First-principles data

- protonolysis reaction GeH(OH)$_{3}$(g) + H$_{2}$O(g) → Ge(OH)$_{4}$(g) + H$_{2}$(g): ωB97X-D3(BJ) entropy of activation at 298 K with respect to the free reactants (singlet channel, 1 bar standard state) -168.3 J/(mol K), zero-point vibrational energy contribution to the enthalpy of activation from separated reactants along the singlet path 0.0 kJ mol⁻¹
- polar orthorhombic (Pca21) Hf0.5Zr0.5O2 with Mg on 6.25% of the cation sites and Nb on 12.5% of the cation sites, stress-free, one quasi-random Hf13Zr13Nb4Mg2O64 cell: PBEsol (remark: not checked against measurements) unit-cell dimension a 5.230 angstrom, cell length b 5.005 angstrom, lattice constant c 5.039 angstrom
- corundum (Al$_{2}$O$_{3}$), substitutional cobalt on the aluminum site (Co$_{Al}$), charge -2, spin 1, about C3 symmetry, nucleus: O with 3 Al at 1.77 to 1.87 Å and 1 Co at 2.04 Å, 2.04 Å from the atom with the most spin, mean of 3 alike: r2SCAN on HSE06 geometries ¹⁷O quadrupole coupling constant 2.14 MHz, site spin magnetisation (Voronoi-cell integration) 0.018 electrons
- amorphous In-Zn oxide (In:Zn = 1:5), O atom (bonded to 2 In and 2 Zn; 3.33 Å from the defect) at interstitial H (charge +1; as a hydroxyl; nearest metals Zn at 2.4 Å, Zn at 2.6 Å, Zn at 2.6 Å, Zn at 2.8 Å and Zn at 2.9 Å): r²SCAN (remark: not checked against measurements; a learned potential made the glass; includes a lasting rearrangement of the glass; without the cell's charged background, about 0.2 eV higher per unit of positive charge; with the core hole its sign may differ) O 1s binding energy shift without final-state effects, relative to the O average in the defect-free film 0.76 eV, O 1s binding energy shift in the initial-state approximation, relative to the same atom without the defect -0.24 eV
- nitrogen on the oxygen site with added hydrogen near the interface of a-SiO$_{2}$ on a-InGaZnO$_{4}$, distance from interface 2 into the amorphous InGaZnO$_{4}$: 1.1 Å: r²SCAN (remark: one site in one model; includes a wider rearrangement of the stack; not checked against measurements) dissociation energy for release of a free H atom, defect charge q = +1 in both initial and final states 4.34 eV
- near-interfacial V_Si center in an Al$_{2}$O$_{3}$-on-Si(001) stack, at a depth of 4.6 Å in the Si from interface 1, between its upper (001) surface and Al$_{2}$O$_{3}$, site bound to 4 Si: HSE06 (remark: one site in one model; one charge is only metastable; a nearby site is lower; a lower state of another sort isn't counted; not converged with the cell's size; this method missed its lab check) E(+2/+1) − E$_{V}$, with E$_{V}$ of Si -0.22 eV, (+2/+1) charge transition level below the CBM of Si 1.35 eV, ε(+2/+1) − E$_{VBM}$, a-Al$_{2}$O$_{3}$ 1.98 eV, E$_{c}$ − E(+2/+1), amorphous Al$_{2}$O$_{3}$ 3.46 eV
- fluorinated anatase TiO2(101), with 5.2 terminal F and 5.2 bridging F per nm², after adsorbing 5.2 HF per nm², 1.16 nm² supercell: r2SCAN+rVV10 (remark: a rebuilt layer, which a real surface needn't reach) ⟨q$_{Bader}$⟩, added H, CN_O = 1 0.65 e, mean H-O bond distance for added H coordinated to 1 O 0.973 angstrom
- monoclinic O$_{2}$Zr (space group P2$_{1}$/c), nitrogen at an interstitial site (N$_{i}$), spin-polarized, total moment 0 μB at charge state +3 and 1 μB at charge state +2: HSE06 (remark: the host also self-traps holes; such energies were too low in their lab check) vertical valence-band-to-defect transition energy, initial charge +3 2.57 eV
- CoSi$_{2}$ (space group Fm-3m), additional atom of iridium, occupying a Co site after displacing its Co atom: r2SCAN + defect scattering theory (remark: not checked against measurements; less reliable, as a host atom has left its site) specific residual resistivity (dilute limit) 8.25 μΩ cm per at.%
- Sc on Hf's site near the interface of amorphous HfO2 on amorphous SiO2, 0.0 Å into the amorphous HfO2 from interface 2, at a site bonded to 7 O: HSE06 (remark: one site in one model; the glass itself may hold the carrier; involves a charge at which the stack's own anions bond to each other; this method missed its lab check) ε(+1/-1) − E$_{VBM}$, a-HfO$_{2}$ 0.72 eV, E$_{c}$ − E(+1/-1), amorphous HfO$_{2}$ 4.84 eV, ε(+1/-1) − E$_{VBM}$, a-SiO$_{2}$ 1.18 eV, E$_{c}$ − E(+1/-1), amorphous SiO$_{2}$ 6.29 eV
- amorphous In-Ga-Zn-O (In:Ga:Zn = 1:4:1), Ga atom (neighbours O at 1.86, 1.88, 1.90, 2.05 and 2.10 Å; nearest metal Zn at 3.08 Å; 4.56 Å from the defect) at an O vacancy with one H 3.7 Å away (charge 0; as H on metal; the missing O was bonded to 3 Ga; the metals nearest to the vacant site are Ga at 1.5 Å, Zn at 2.1 Å, Ga at 2.6 Å, Ga at 3.1 Å and In at 4.0 Å): r²SCAN (remark: not checked against measurements; a learned potential made the glass; this method's Ga and In couplings were 30 to 70% too small in two measured radicals; the isotropic part lacks core polarization; this form is never the stable one in HSE06) isotropic component of the ⁶⁹Ga hyperfine coupling tensor 25.1 MHz, principal hyperfine parameter A$_{ii}$(⁶⁹Ga), smallest by absolute value 24.1 MHz, ⁶⁹Ga hyperfine principal value (intermediate in magnitude) 24.6 MHz, largest-magnitude principal value of the ⁶⁹Ga hyperfine tensor 26.6 MHz
- Ir (space group Fm-3m), cadmium on a lattice site (Cd$_{Ir}$): optB86b-vdW on r2SCAN geometries (remark: not checked against measurements) heat of solution of Cd from bulk cadmium 1.03 eV
- Si(100)-(2×1), with one OH and one H on each dimer, and every OH on the same side of the row, etch step (*Si)2(*SiH)Si(OH) + HBr(g) → (*Si)2SiBr(OH) + *SiH2 (HBr breaking the Si-Si dimer bond), 1.18 nm² cell: r2SCAN+rVV10 (remark: the surface is metastable, as it has a lower form) ΔE$_{ZPE}$ for the barrier measured from the adsorbed state -0.06 eV, ZPE correction to E$_{TS}$ (referenced to separated reactants) -0.01 eV, change in zero-point energy from the separated reactants to the product 0.08 eV
- the aqueous oxidation of the Si-Ge bond of Si(OH)2F-GeH3 (a cluster model of SiGe) by HO2⁻, 3 further explicit waters, etchant at 1 mol/L, multistep oxidation: LC-ωPBE-D3(BJ)/SMD//B3LYP-D4 (remark: this method missed its lab check; the vibrations don't confirm a saddle) ΔG‡(TS1) vs. separated reactants (Si–O formation, 25 °C) 16.5 kJ mol⁻¹
- reaction Ti(CH3)2Cp2* + H* → Ti(CH3)Cp2* + CH4* on Si/Ti-terminated Ti5Si3(0001): rev-vdW-DF2 (remark: this method puts whole depositions too far uphill; the program warned about an electronic state; an adsorbate's ring lies on the surface, and has nearly left its metal) reaction energy at infinite separation of the adsorbed species -1.28 eV
- gaseous Mn(C7H11)(CO)3 (C7H11 has SMILES C=C(C)[CH-]C(=C)C), from the crystalline phase in P21/m with Z$_{prim}$ = 2: rev-vdW-DF2 total dipole moment μ$_{tot}$ 4.57 D, lowest harmonic vibrational frequency 51 cm⁻¹, mean Mn–C bond distance 2.027 angstrom
- CH$_{2}$CHCH* + O* → CH$_{2}$CHC* + OH* on Pt(111): r2SCAN+rVV10//rev-vdW-DF2 (remark: the same calculation in rev-vdW-DF2 missed its lab check) reaction barrier referenced to the separately adsorbed reactants 1.44 eV
- an N vacancy near the interface of Si3N4 on the polar faces of GaN, 1.8 Å into the amorphous Si3N4 from interface 2, the N face, (000-1), of GaN against Si3N4, at a site bonded to 3 Si, Fermi level at the VBM of GaN, against N2 molecules: r²SCAN (remark: one site in one model; not checked against measurements) formation energy (q = +3) -0.12 eV, formation energy (q = +2) 0.30 eV, formation energy (q = +1) 1.35 eV, formation energy (q = 0) 3.78 eV, formation energy (q = -1) 5.04 eV
- organosilicate glass (SiCOH) with one methyl group to three Si (modelled as Si30C10O55H30), reaction Si-CH3 + H2S → Si-SH + CH4 of one molecule with one Si-CH3 bond, at one 1.83 Å bond picked as typical, with the attacked Si bonded to 3 O and 1 C, and the leaving C to 3 H and 1 Si at angles of 110°, 111° and 112° to the bond: r2SCAN on r2SCAN+rVV10 geometries (remark: barely checked against measurements; the glass is a bond-switching model; probably about 0.2 eV too low, to judge by coupled cluster on molecules) saddle-point energy (isolated molecule + pristine glass taken as zero) 2.61 eV, transition-state energy above the molecule's lowest state beside the bond 2.80 eV
- MFM capacitor at V = 0 (film: Pca21 HfO$_{2}$ (111), both electrodes: Ru (0001)), 6 cation planes thick, hcp Ru strained to fit the film, abrupt single-domain model, polarization counted from cubic fluorite, with 1/2 O added and 1/2 H added for each outermost cation at its top interface, polarized toward the top interface: PBEsol on r2SCAN+rVV10 geometries (remark: not checked against measurements) through-thickness electric field in the film (positive along P, negative against it) 1.2 MV/cm
- reaction Al(CH3CH(CH2)CH3)2Cl* → Al(CH3CH(CH2)CH3)Cl* + CH3CH(CH2)CH3* on Al/Cu-terminated θ-CuAl2(101): r2SCAN+rVV10//rev-vdW-DF2 (remark: the same calculation in rev-vdW-DF2 missed its lab check) transition-state energy relative to the adsorbed reactant 0.33 eV, energy of the activated complex relative to the reactant in the gas phase -1.41 eV
- hydrogenated amorphous SiC with 42 atomic percent hydrogen (simulated as Si$_{40}$C$_{44}$H$_{60}$), reaction Si-C + H2S → Si-SH + H-C of one molecule with one Si-C bond, for cleavage of one typical Si–C bond of length 1.9 Å, Si center bound to 4 C, departing C bound to 2 H and 2 Si, angles at C of 106°, 108° and 109° to the bond: PBE0-D3(BJ) on r2SCAN+rVV10 geometries (remark: barely checked against measurements; the glass is a bond-switching model; other bonds change too; probably about 0.2 eV too low, to judge by coupled cluster on molecules; the highest of 2 saddles) saddle-point energy (isolated molecule + pristine glass taken as zero) 3.43 eV, transition-state energy above the molecule's lowest state beside the bond 3.16 eV
- reaction HN(CH3)2* → N(CH3)2* + H* on Al-terminated γ-TiAl(110) precovered with 17.5 Al per nm², supercell area of 1.37 nm²: rev-vdW-DF2 N–H distance in the transition state, breaking bond 1.59 angstrom, magnitude of the imaginary frequency at the transition state in the rigid-slab approximation 864 cm⁻¹, net adsorbate charge at the transition state from Bader analysis -1.02 e, zero-point energy contribution to the forward activation barrier -0.26 eV
- amorphous In-Ga-Zn-O (In:Ga:Zn = 1:3:2), O atom (bonded to 1 In, 1 Ga and 1 Zn; 2.62 Å from the defect) at interstitial H (charge -1; as H on metal; nearest metals Ga at 1.8 Å, Zn at 1.8 Å, Zn at 2.8 Å, In at 2.9 Å and Ga at 3.1 Å): r²SCAN (remark: not checked against measurements; a learned potential made the glass; usually not the lowest form at this charge; without the cell's charged background, about 0.2 eV higher per unit of positive charge; with the core hole its sign may differ) O 1s binding energy shift without final-state effects, relative to the O average in the defect-free film -0.38 eV, O 1s binding energy shift in the initial-state approximation, relative to the same atom without the defect -0.33 eV